Calculated properties

Calculations on the band of the Ir-Si stretch of Si bonded to three C and Ir (mixed with the skeletal bend at Si bonded to three C and Ir; one mode per cell) at the reacting site after the step SiHMe3 → SiMe3* + H* on bare Ir(111) surface (1.0 nm² cell) with PBEsol (remark: such values missed their lab check in r2SCAN+rVV10; the product may have lower forms) yield a harmonic vibrational wavenumber ν̃ of 300 cm-1.
With r2SCAN, we obtain for an Fe atom inserted into amorphous Al2O3 (charge -1, mean over cells' lowest sites) (remark: a learned potential made the glass) a q_Bader(Fe) of -0.45 e and a total spin moment M_tot of 3 μ_B.
With HISS, we obtain for a hydrogen interstitial complexed with phosphorus on the silicon site in alpha-quartz SiO2 (net spin 1 μB at charge -1 and 0 μB at charge -2, in a metastable form at charge -2) (remark: one charge is never the lowest (negative U); a lower electronic state was found; the pair isn't bound at some charges; such values missed their lab check) a vertical photoionisation energy for electron release from charge state -2 of 3.37 eV and a vertical emission energy for radiative hole capture at charge state -2 of 5.60 eV.
With r²SCAN with semicore states, we obtain for an O atom (bonded to 1 In, 1 Ga and 1 Zn at 1.86 to 2.17 Å) in amorphous In-Ga-Zn-O (In:Ga:Zn = 1:2:1) (defect-free, quenched sample 7) (remark: such values missed their lab check; a learned potential made the glass) a ¹⁷O C_Q of 5.20 MHz.